HSE06 run on MgCdZn2Se2S2 (C2), -1.5% biaxial strain in the (001) plane finished: maximum first-shell bond length around selenium = 2.615 Å, out-of-plane strain normal to (001) = 1.632 %